Calculated properties

monoclinic hafnium oxide, Sr_Hf center, net spin moment: 1 μB for charge -1, 0 μB for charge -2 by HSE (remark: one charge is never the lowest (negative U); such values missed their lab check) => effective phonon energy at charge -1, -1/-2 configuration coordinate 28 meV, lattice relaxation energy in charge state -2, starting from the relaxed structure of charge state -1 1.65 eV, SHR in charge state -2, from the geometry of charge state -1 51, effective phonon energy at charge -2, -1/-2 configuration coordinate 29 meV, spectral width of the emission at T = 0 K (e⁻ capture, initial q = -1) 0.62 eV